Simulation summary

DFT-PBEsol predicts that WMo2TiGe8 (#6) has a DOS near EF (about ±0.4 eV) of 0.349 states/eV per atom and a mixing energy relative to TiMo3Ge8 and TiW3Ge8 in the Pm structure of -0.438 meV per atom.
MS2 gives BiAu3 (#59) a DOS near EF (about ±0.2 eV) of 0.439 states/eV per atom.
rev-vdW-DF2 predicts that a neutral hydrogen interstitial defect (H_i) in FeRuCl6 (#162) (24-atom cell, from the pure elements) has a defect formation energy of 0.03 eV.
DFT-HSE06 gives the (001) face of GeSiO4 (#113) (5.6 Å film) a computed VBM–CBM gap of 4.73 eV.